Calculated properties

BEEF-vdW run on Cu2 Ga1 In1 O4 [P-6m2] (remark: doubtful) finished: hole mass (harmonic mean over directions) = 3.271 m_e
rev-vdW-DF2 run on Pt2 Se6 Zr1 [C2/m] (remark: doubtful: the gap is so narrow that the bands may be inverted) finished: hole mass (harmonic mean over directions) = 0.517 m_e
r2SCAN-L run on Ga1 Li1 Se2 [I-42d] finished: hole mass (harmonic mean over directions) = 0.512 m_e
GLLB-SC run on Pb2Mg2SSe3 [P4mm] finished: hole mass (harmonic mean over directions) = 0.289 m_e